Simulation summary

Task: estimate the r2SCAN result for a (1 0 0) slab of Ta2WRe4Al in #139.
Answer: surface formation energy 3.16 J m-2

Task: estimate the r2SCAN+rVV10 result for Bi2SbSe3 in #164.
Answer: formation energy per atom -0.36 eV atom⁻¹